Simulation summary

MACE-MPA-0 (machine-learned potential) run on Zr3ScAu4 (space group I4mm) finished: Debye characteristic temperature from elastic data = 228.4 K
DFT (PBEsol) run on BaMgSe2 (space group R3m) finished: Debye characteristic temperature from elastic data = 246.5 K
DFT (PBEsol) run on ordered Ta0.5Nb0.5B2 (space group Pmma), periodic 2/2 multilayer finished: Debye characteristic temperature from elastic data = 751.1 K
DFT (PBEsol) run on Ti3MoSi2Ge2 (space group Pmm2) finished: Debye characteristic temperature from elastic data = 466.0 K
MACE-MPA-0 (machine-learned potential) run on TiCr3N4 (space group Pm-3m) (remark: not the ground state) finished: Debye characteristic temperature from elastic data = 572.5 K
DFT (PBEsol) run on CdAgZn (space group P-6m2) finished: Debye characteristic temperature from elastic data = 231.2 K
DFT (PBEsol) run on Sr2ZnO2I2 (space group C2/m) finished: Debye characteristic temperature from elastic data = 209.5 K
hybrid DFT (HSE06) run on YIr (space group P63/mmc) (remark: doubtful: it relaxed to a cell whose proportions differ from the given one's by over 8%) finished: Debye characteristic temperature from elastic data = 224.1 K
PBEsol+D3 run on AgBiF4 (space group I41/amd) finished: Debye characteristic temperature from elastic data = 248.3 K
DFT (PBEsol) run on Ta5Sn (space group Cmmm) finished: Debye characteristic temperature from elastic data = 263.6 K
DFT (PBEsol) run on YAgAu2 (space group P4/mmm) finished: Debye characteristic temperature from elastic data = 167.5 K
DFT (PBEsol) run on LaSc3 (space group P-6m2) finished: Debye characteristic temperature from elastic data = 254.9 K
DFT (PBEsol) run on Sr4GeSe5 (space group I4) finished: Debye characteristic temperature from elastic data = 255.1 K
DFT (PBEsol) run on LuLi2GaS4 (space group I-4) finished: Debye characteristic temperature from elastic data = 221.9 K
DFT (PBEsol) run on KInO2 (space group Pna21) finished: Debye characteristic temperature from elastic data = 257.9 K
AM05 run on Cu2ZnCl4 (space group P-42m) finished: Debye characteristic temperature from elastic data = 202.1 K
DFT (PBEsol) run on ordered BeZn0.5Hg0.5Se2 (space group I-4) finished: Debye characteristic temperature from elastic data = 284.2 K
hybrid DFT (HSE06) run on LuIn2AuO6 (space group P-1) finished: Debye characteristic temperature from elastic data = 353.6 K
PBEsol+D3(BJ) run on Sr2H2BrI (space group P4mm) finished: Debye characteristic temperature from elastic data = 265.8 K
DFT (PBEsol) run on Sc3Se2O2 (space group C2/m) finished: Debye characteristic temperature from elastic data = 354.2 K
DFT (LDA) run on SrMgTe2 (space group R-3m) finished: Debye characteristic temperature from elastic data = 240.6 K
DFT (PBEsol) run on MoNi2 (space group P6/mmm) finished: Debye characteristic temperature from elastic data = 483.0 K
rVV10 run on RbTaSI4 (space group C2) finished: Debye characteristic temperature from elastic data = 141.2 K
DFT (PBEsol) run on Cu2Te2S (space group C2/m) finished: Debye characteristic temperature from elastic data = 173.8 K